Computed values

When the (100) surface of W2RuNi (I4/mmm) (7.6 Å film) is calculated with rev-vdW-DF2, the average DOS within approximately ±0.2 eV of the Fermi level is 0.853 states/eV per atom.